DFT results

formula	symmetry	experiment	functional	result
KCu₂S₂	P4₂/m	-	r2SCAN+rVV10	mass density 3.12 g cm⁻³; energy above the convex hull of competing phases 96 meV/atom; cohesive energy of the solid 3.68 eV per atom; DOS at the Fermi level 0.32 per eV per atom
YCoNiP₂	I4̄m2	-	r²SCAN	mass density 6.43 g cm⁻³; energy above the convex hull of competing phases 27 meV/atom; cohesive energy of the solid 5.09 eV per atom; DOS at the Fermi level 0.36 per eV per atom
CsIn₄Bi₃	P4/mmm	-	r2SCAN+rVV10	mass density 7.25 g cm⁻³; cohesive energy of the solid 2.51 eV per atom; DOS at the Fermi level 0.417 per eV per atom
In₃AsTe₂I₂	P3m1	-	r2SCAN+rVV10	mass density 5.28 g cm⁻³; energy above the convex hull of competing phases 19 meV/atom; cohesive energy of the solid 2.83 eV per atom
BiAlS3	Ama2	-	r2SCAN+rVV10	mass density 4.30 g cm⁻³; energy above the convex hull of competing phases 51 meV/atom; cohesive energy of the solid 3.91 eV per atom
ScAlCO	P63mc	-	r²SCAN	mass density 3.57 g cm⁻³
CsCaHCl₂	P4/mmm	-	r2SCAN+rVV10	mass density 3.03 g cm⁻³; energy above the convex hull of competing phases 50 meV/atom; cohesive energy of the solid 3.57 eV per atom
RbCaICl₂	Cmcm	-	r²SCAN	mass density 3.16 g cm⁻³; energy above the convex hull of competing phases 55 meV/atom; cohesive energy of the solid 3.63 eV per atom
coesite (SiO₂)	C2/c	density = 2270 kg/m³ (α tridymite), cohesive energy = 6.3685 eV per atom (coesite, 0 K)	r²SCAN	mass density 2.90 g cm⁻³; energy above the convex hull of competing phases 14 meV/atom; cohesive energy of the solid 6.46 eV per atom
ScNi₄As₂	P4₂/mnm	-	GGA-PBE	mass density 7.53 g cm⁻³; energy above the convex hull of competing phases -33 meV/atom; cohesive energy of the solid 4.74 eV per atom; DOS at the Fermi level 0.66 per eV per atom
YPd₂Cu₃	P6/mmm	-	GGA-PBE	mass density 8.40 g cm⁻³; energy above the convex hull of competing phases 12 meV/atom; cohesive energy of the solid 4.15 eV per atom; DOS at the Fermi level 0.33 per eV per atom
KSnF3	R3c	-	rev-vdW-DF2	mass density 3.68 g cm⁻³; energy above the convex hull of competing phases 32 meV/atom
Hf2PdGe2	I4/mmm	-	r²SCAN	mass density 10.76 g cm⁻³; energy above the convex hull of competing phases 534 meV/atom; cohesive energy of the solid 5.21 eV per atom; DOS at the Fermi level 0.58 per eV per atom
La₂Pt₂I	P6₃/mmc	-	r2SCAN+rVV10	mass density 9.04 g cm⁻³; energy above the convex hull of competing phases 122 meV/atom; cohesive energy of the solid 5.67 eV per atom; DOS at the Fermi level 1.19 per eV per atom
KBH₄	F4̄3m	density = 1.178 g/cm³ (cubic)	GGA-PBEsol	mass density 1.11 g cm⁻³
Cs₆HgSe₄	P6₃mc	-	r2SCAN+rVV10	mass density 4.79 g cm⁻³; energy above the convex hull of competing phases -23 meV/atom; cohesive energy of the solid 2.69 eV per atom